DFT results

1. aqueous cleavage of the Si-Si bond of SiH2-Si on an edge of a ten-atom cage cut from silicon and capped with H, as on a (100) face (a cluster model of silicon) by acid hydrolysis with H3O⁺, 3 additional explicit water molecules, 1 M etchant, direct pathway without adduct formation: PBE0-D3(BJ)/SMD//B3LYP-D4 (remark: this method missed its lab check; the change with temperature is unreliable; probably too high, as the hydronium must stay beside the bond) log10 of the Eyring rate constant per bond (s⁻¹) at 80 °C and 1 M etchant -14.0, log10 of the Eyring rate constant per bond (s⁻¹) at 160 °C and 1 M etchant -10.8
2. AlH(CH3)2(ads) on (Al,Ni)-terminated NiAl(110) with CH3(ads) already present at 7.5 nm⁻², supercell area of 0.94 nm²: r²SCAN+rVV10//rev-vdW-DF2 (remark: the same calculation in rev-vdW-DF2 missed its lab check on clean surfaces; the layer rearranges into a lower form than its reference; an adsorbed state may be short-lived) adsorbate binding energy (negative = attractive) -1.41 eV, change in adsorption energy relative to the clean surface (positive = weaker binding) 0.68 eV
3. SiO2 (P41212), α-cristobalite structure, in tension along [001], other stresses relaxed: r2SCAN (remark: past the peak, where the crystal may have given way; past the first instability in r2SCAN) transverse strain perpendicular to the loading direction and to [100] at 52.5% tensile strain -8.3 %
4. cubic Ga3AlP4 (P-43m), H(i) defect, ordered phase of the alloy: r2SCAN d_min(H–P), q = +1 1.41 angstrom, d_min(H–Al), q = -1 1.73 angstrom
5. antipolar o-ZrO2 (Pbca) with Ce substituted at 12.5% of the cation sites, on a (001) polar-phase template at -2% epitaxial strain, in its own energetically favored orientation, one Zr28Ce4O64 quasirandom configuration: r²SCAN+rVV10 average Bader charge of Ce 2.41 e, average Bader charge of Zr 2.69 e, average Bader charge of O -1.33 e
6. HfZrO4 (Cmmm), Rh(Hf) defect: HSE06 (remark: less sure for a partly filled d or f shell; the host's gap may be too narrow) donor level (+/0) above Ev 0.99 eV, donor level (+/0) below Ec 4.37 eV, acceptor level (0/-) above Ev 1.71 eV, acceptor level (0/-) below Ec 3.65 eV, double acceptor level (-/2-) above Ev 3.88 eV, double acceptor level (-/2-) below Ec 1.48 eV
7. Ta solutes at the coherent Σ3 (112) twin, tilt axis [1-10], in bcc W, solute concentration per unit boundary area: 1.36 nm⁻²: r2SCAN (remark: this method missed its lab check; the solute's site lies off the boundary plane) segregation energy at the most favorable segregation site, referenced to the lowest-energy bulk W site (negative means segregation is favorable) 0.02 eV
8. bixbyite Y2O3(111), initially bare, in which S has replaced 6.2 O nm⁻², reaction O(surface) + H2S(g) → S(surface) + H2O(g), 1.94 nm² supercell: rev-vdW-DF2//r²SCAN+rVV10 (remark: not checked against measurements; a rebuilt layer, which a real surface needn't reach) mean reaction energy between zero coverage and this coverage 0.17 eV, ΔEr averaged over the coverage interval starting at 4.6 nm⁻² and ending at this coverage 0.28 eV
9. halite-structure MgO with 4 Al and 2 vacancies on the Mg sublattice per 16 formula units, most favorable arrangement found, cell and ions relaxed, space group C2/m, referred to pseudo-cubic axes a ≤ b ≤ c: PBEsol (remark: not checked against measurements) unit-cell edge length a 4.134 angstrom, cell parameter along the b axis 4.143 angstrom, c 4.158 angstrom, V/f.u. 17.80 Å3, maximum deviation of the cell angles from 90° 0.1 degrees
10. hydroxylated SrO-ended tetragonal SrTiO3(001) slab, 3.3 nm⁻² OH bridging two Sr plus 3.3 nm⁻² lattice OH, etch step *Sr + *OH + HF(g) + HF(g) → *Sr-F + HF(g) + H2O(g) (HF turning OH into H2O, with a second HF as the proton's relay, with its F going to Sr), 1.21 nm² supercell: r²SCAN+rVV10 (remark: other bonds change too; the surface is metastable, as it has a lower form) reaction ZPE change, ΔZPE_rxn (separated products minus separated reactants) 0.01 eV
11. exit-channel complex of the gas-phase Al(CH3)2Cl + Si2Cl6 → Al(SiCl3)(CH3)2 + SiCl4 silylation, in the singlet electronic state: ωB97X-D3(BJ) entropy change from the isolated reactants at 298 K and 1 bar -166.6 J/(mol K), Hirshfeld charge of the first reactant fragment 0.03 e
12. monoclinic ZrO2, (Sc(Zr) + H(i)) complex, charge -1, spin 1/2, about C1 symmetry, nucleus: O with 4 Zr at 2.16 to 2.28 Å, 3.98 Å from the atom with the most spin: DD-PBE0 on HSE06 geometries (remark: this charge is never the stable one; the sign means little, as η is near 1) e²qQ/h for ¹⁷O -0.56 MHz
13. diamond cubic Si, (Au(Si) + Na(i)) complex, N↑ − N↓ equivalent to 1 μB at q = +1 and 0 μB at q = 0: HISS (remark: the spin is unsure) configuration coordinate displacement ΔQ for the +1/0 transition 1.65 amu^½ Å, maximum ionic displacement between the +1 and 0 charge states 0.11 angstrom
14. a shorted capacitor of polar (Pca21) Hf0.5Zr0.5O2 (001) between Mo(110) electrodes, 8 cation planes thick, ordered alloy, bcc Mo strained to fit the film, abrupt single-domain model, polarization counted from cubic fluorite, with 1/2 N added for each outermost cation at its top interface, at the top electrode: LDA on r²SCAN+rVV10 geometries (remark: the same calculation in r2SCAN+rVV10 missed its lab check; includes any change in the interface's bonding) ΔφBn on switching P from pointing toward the electrode to pointing away from it -0.27 eV
15. In-Ga-Zn oxide (amorphous, 10:1:1 metal atomic ratio), H atom (of a hydroxyl; nearest O at 0.990 and 1.79 Å; its O has Zn at 2.00 Å (which has 5 O), In at 2.24 Å (6 O), In at 2.32 Å (6 O)) at interstitial H (charge +1; as a hydroxyl; nearest metals Zn at 2.5 Å, In at 2.8 Å, In at 2.9 Å, In at 3.0 Å and In at 3.0 Å): HSE06 on r²SCAN geometries (remark: such values missed their lab check, which had only other elements; a learned potential made the glass; the structure isn't a minimum in HSE06; includes a lasting rearrangement of the glass) electric quadrupole coupling constant C_Q of the ²H nucleus 0.219 MHz, electric-field-gradient (EFG) asymmetry η 0.04
16. anatase TiO2:H (I41/amd) with H_O on 3.12% of O sites, 1.8×10²¹ cm⁻³, periodic dopants in charge state q = 0, undoped lattice parameters from r2SCAN, w/o SOC: TASK on r²SCAN geometries (remark: not checked against measurements) ΔE_VBM (doped minus undoped, host cores aligned) -0.104 eV, unfolded weight at the valence band edge Ev 89 %, proportion of the VBM wavefunction residing on H 0.1 %, CBM energy of the doped crystal relative to the pristine CBM, after alignment at the host cores 0.085 eV, unfolded weight at the conduction band edge Ec 98 %, percentage contribution of hydrogen to the conduction band minimum (CBM) 0.0 %
17. pre-reaction adduct of the vapor-phase abstraction Mo(N(CH3)2)4 + CH3 → Mo(CH3NCH2)(N(CH3)2)3 + CH4, spin doublet: ωB97M-V//ωB97X-D3(BJ) (remark: not checked against measurements) H_rel (298 K, separated reactants as zero) -99.6 kJ mol⁻¹
18. Zr diffusion along the Σ11 symmetric tilt grain boundary of fcc Rh with boundary plane (113) and tilt axis [1-10]: r2SCAN (remark: this method missed its lab check) diffusion activation energy along [1-10], including any defect formation 2.43 eV, diffusion activation energy along [33-2], including any defect formation 3.17 eV, activation energy in the easiest direction minus the bulk value -1.04 eV, activation enthalpy of s·δ·Dgb relative to volume diffusion, lowest-energy direction -1.32 eV
19. unsupported (011) nanosheet comprising 8 cationic layers of orthorhombic Pca21-HfO2, P ∥ c, 1×2 cell, 1 O²⁻ moved (P− face → P+ face) per 74 Å²: r²SCAN on r²SCAN+rVV10 geometries (remark: not checked against measurements; the bare film is only metastable) ΔE per added surface charge pair vs. the bare slab (ΔE < 0 is favorable) -1.455 eV
20. amorphous-phase Ga2O3, O atom (neighbours Ga at 1.87 Å (which has 4 O), Ga at 1.97 Å (5 O), Ga at 1.99 Å (5 O)), defect-free, melt-quenched sample 1, broadened by 1 eV, energy scale aligned to the experimental peak of ZnO: r²SCAN with a full core hole (remark: not checked against measurements; a learned potential made the glass) absolute height of the 1st of 3 peaks in the oxygen K-edge absorption spectrum 1.11 Mb, X-ray absorption cross-section σ at the 2nd of 3 O K-edge peaks 0.65 Mb, absolute height of the 3rd of 3 oxygen K-edge absorption peaks 0.80 Mb
21. sapphire (Al2O3), (Cl(O) + Ga(Al)) complex, charge 0, spin 1/2, about C1 symmetry, nucleus: O with 3 Al at 1.83 to 1.93 Å and 1 Ga at 1.98 Å, 1.98 Å from the atom with the most spin: HSE06 (remark: this charge is never the stable one) isotropic part of the ¹⁷O hyperfine tensor -131 MHz, ¹⁷O anisotropic hfi parameter (A∥ − a)/2 -16.5 MHz, Voronoi atomic spin population ρ 0.103 electrons, Ns↑ − Ns↓ in the atom's PAW sphere 0.014 electrons, atomic p spin population ρp (PAW sphere) 0.076 electrons
22. an extra Ru atom in amorphous ZrSiO4, charge 0, mean over cells: r2SCAN (remark: not checked against measurements; a learned potential made the glass; an electronic state is unsure) overall barrier to travel 10 Å from the most stable position 1.98 eV
23. non-crystalline In-Ga oxide of metal composition In:Ga = 1:5, In atom (bonded to 5 O; to 6 O without the defect; 2.19 Å from the defect) at an O vacancy (charge 0; the missing O was bonded to 1 In and 2 Ga; nearest metals Ga at 1.5 Å, Ga at 1.7 Å, In at 2.2 Å, Ga at 3.5 Å and Ga at 3.6 Å): HSE06 on r²SCAN geometries (remark: such values missed their lab check, which had only other elements; a learned potential made the glass) C_Q(¹¹⁵In) -195 MHz
24. reaction SiH(CH3)3 + H2O2 → Si(OH)(CH3)3 + H2O in aqueous solution, un-ionized molecules at 1 M in pure water, without explicit solvation: LC-ωPBE-D3(BJ)/SMD//B3LYP-D4 (remark: checked against only a few measurements) ΔG_rxn at 25 °C -436.2 kJ mol⁻¹
25. cubic Cu (Fm-3m), Ru-Ti pair (Ru on Cu's site and Ti on Cu's site), 108-site supercell, pair separation 2.34 Å, lattice-site separation 2.53 Å, 4 common host neighbors: r2SCAN Ru site moment, m(Ru) 0.00 μB, Ti site moment, m(Ti) 0.00 μB
26. cubic C (Fd-3m), (Si(C) + V(C)) complex, N↑ − N↓ equivalent to 2 μB at q = 0 and 1 μB at q = -1: HSE06 (remark: such values missed their lab check) relaxation energy in charge state 0, from the equilibrium geometry of charge state -1 0.09 eV, dimensionless Huang–Rhys coupling constant S for the defect relaxing in charge state 0 from its charge -1 geometry 1.7, effective phonon energy at charge 0, 0/-1 configuration coordinate 52 meV, relaxation energy in charge state -1, from the equilibrium geometry of charge state 0 0.14 eV, dimensionless Huang–Rhys coupling constant S for the defect relaxing in charge state -1 from its charge 0 geometry 2.1, effective phonon energy at charge -1, 0/-1 configuration coordinate 66 meV
27. a bilayer of ZrSSe (S-Zr-Se from the bottom) on GaSe sliding from AbbA BaC to AbbA CbA stacking, sites lettered from the bottom, anions in capitals, strained to a common lattice: optB86b-vdW (remark: not checked against measurements; sensitive to the choice of valence shells) interlayer binding energy (in AbbA CbA stacking) 20.56 meV/Å², sliding barrier out of AbbA CbA stacking 23.29 meV per unit cell, sliding barrier per area (out of AbbA CbA stacking) 1.922 meV/Å², barrier to interlayer sliding from the AbbA BaC stacking order 6.94 meV per unit cell, peak interlayer shear stress (out of AbbA CbA stacking) 387 MPa
28. bimolecular gas-phase exchange MoHCl3 + BH3 → MoH2Cl2 + BH2Cl: collision-limit rate theory on ωB97M-V//ωB97X-D3(BJ) (remark: not checked against measurements; no saddle was found, and the real rate may be far lower) decadic logarithm of an upper limit on the reaction rate constant in cm³ per molecule per second at 100 °C in the high-pressure limit -13.6, decadic logarithm of an upper limit on the reaction rate constant in cm³ per molecule per second at 200 °C in the high-pressure limit -12.4, decadic logarithm of an upper limit on the reaction rate constant in cm³ per molecule per second at 300 °C in the high-pressure limit -11.6, decadic logarithm of an upper limit on the reaction rate constant in cm³ per molecule per second at 400 °C in the high-pressure limit -11.0
29. (0001)-oriented wurtzite Al0.75Y0.25N between shorted (110)-oriented molybdenum electrodes, 8 cation planes thick, ordered alloy with zigzag chains of the minority cation, bcc Mo strained to the film, single domain: LDA on r²SCAN+rVV10 geometries (remark: the same calculation in r2SCAN+rVV10 missed its lab check; the electrode is strained by up to 5.1%; an interface reacted; includes any change in the interface's bonding) ΔφBn on switching P from pointing toward the electrode to pointing away from it -0.67 eV
30. anatase polymorph of TiO2 with 1 In and 1 P incorporated substitutionally at Ti sites for every 16 formula units, most stable configuration found, fully relaxed, Pm symmetry, ideal anatase axes, a ≤ b: LDA (remark: not checked against measurements; includes local shifts around the defects) average Ti polar off-centering along a 0.000 angstrom, average polar displacement of Ti along b 0.007 angstrom, site-averaged Ti polar displacement δc 0.010 angstrom
31. regular As-As bond + N, near the Al2O3/In0.5Ga0.5As(001) interface, As-terminated, 1.2 Å deep in In0.5Ga0.5As, interface 1, top As-terminated In0.5Ga0.5As(001)/Al2O3 interface: TASK (remark: one site in one model; includes a wider rearrangement of the stack; the same calculation in HSE06 missed its lab check) Et − Ev (+1/-1), In0.5Ga0.5As 0.05 eV
32. the sixth transition state in the aqueous cleavage of the Ge-O bond of Ge(OH)3-OGe(OH)3 (a cluster model of GeO2) by oxalic acid, 3 further explicit waters, etchant at 1 mol/L, associative path; at this point: Ge-O breaks: ωB97M-V/SMD//B3LYP-D4 (remark: the vibrations don't confirm a saddle) Wiberg bond index of the Ge–O bond to the leaving group 0.04, q_IAO(central Ge) 1.74 e, net atomic charge of the leaving O from IAO population analysis -0.87 e